First-principles data

A neutral Sn vacancy (5-fold site) in intermetallic Y₂Pd₄GaSn₃ (P4̄m2, No. 115) (30-atom cell) was studied in HSE, where its density of states within about 0.4 eV of the Fermi level equals 0.431 states/eV per atom.
Se incorporated on the P sublattice in barium platinum phosphide BaPt₂P (I4₁/amd, No. 141) (1 in 8) was studied in SG4, where its density of states within about 0.4 eV of the Fermi level equals 0.322 states/eV per atom.
Within r²SCAN+SOC, a neutral Sn-on-Zn antisite (site 1 of 3) in intermetallic Ba₂Zn₄AlSn₃ (P4̄m2, No. 115) (30-atom cell) is found to have a density of states within about 0.4 eV of the Fermi level of 0.261 states/eV per atom.
A neutral Ru-on-Pt antisite in intermetallic Ru₂PtAg (Cm, No. 8) (36-atom cell) was studied in MS1, where its density of states within about 0.4 eV of the Fermi level equals 0.850 states/eV per atom.
A neutral Cr-on-Ti antisite in intermetallic TiCr₂Mn (F4̄3m, No. 216) (32-atom cell) was studied in GGA-PBEsol, where its density of states within about 0.4 eV of the Fermi level equals 0.681 states/eV per atom.
Within GGA-PBEsol, Zr₇C₂N₅ (P1̄, No. 2) is found to have a density of states within about 0.4 eV of the Fermi level of 0.291 states/eV per atom.
Within r²SCAN, a neutral Mg vacancy (next to 4 Mg and 12 Zn) in intermetallic CaMg₃Zn₈ (Cm, No. 8) (36-atom cell) is found to have a density of states within about 0.4 eV of the Fermi level of 0.294 states/eV per atom.
Within r²SCAN+D3(BJ), a neutral Pt-on-Zn antisite (next to 8 La) in intermetallic La₆PtZn₅ (C2/m, No. 12) (36-atom cell) is found to have a density of states within about 0.4 eV of the Fermi level of 0.742 states/eV per atom.
Within HSEsol, a neutral Ca-on-Al antisite in intermetallic CaCuZnAl (R3m, No. 160) (32-atom cell) is found to have a density of states within about 0.4 eV of the Fermi level of 0.344 states/eV per atom.
In incorporated on the Pd sublattice (site 2 of 3) in lanthanum palladium aluminum silicide La₂Pd₄Al₃Si (P4̄m2, No. 115) (1 in 16) was studied in HSEsol, where its density of states within about 0.4 eV of the Fermi level equals 0.485 states/eV per atom.
dicobalt silicide (Co₂Si) (Pnma, No. 62) was studied in r²SCAN, where its density of states within about 0.4 eV of the Fermi level equals 0.658 states/eV per atom, its spin polarisation near the Fermi level equals -31.79 % and its largest spin moment on one atom equals 1.079 μB.
C incorporated on the N sublattice (next to 6 Ta) in tantalum molybdenum nitride Ta₃MoN₂ (P3m1, No. 156) (1 in 8) was studied in HSEsol, where its density of states within about 0.4 eV of the Fermi level equals 0.390 states/eV per atom.
the hafnium niobium carbide Hf₃NbC₄ (Cmmm, No. 65) was studied in GGA-PBEsol, where its density of states within about 0.4 eV of the Fermi level equals 0.234 states/eV per atom.
Within r²SCAN, the (0001) face of palladium selenide Pd₂Se₃ (R3̄c, No. 167) (10.9 Å film) is found to have a density of states within about 0.4 eV of the Fermi level of 0.475 states/eV per atom.
Neutral H at an interstitial site in ordered AlAs₀.₅Sb₀.₅ (R3̄m, No. 166) (28-atom cell) was studied in DFT-LDA, where its density of states within about 0.4 eV of the Fermi level equals 0.350 states/eV per atom.
manganese aluminum (MnAl) (Pm3̄m, No. 221) was studied in GGA-PBEsol, where its density of states within about 0.4 eV of the Fermi level equals 0.977 states/eV per atom, its spin polarisation near the Fermi level equals -76.58 % and its largest spin moment on one atom equals 1.832 μB. Experiment gives MnAl (τ, P4/mmm) an ordered moment of 1.94 μB (for Mn).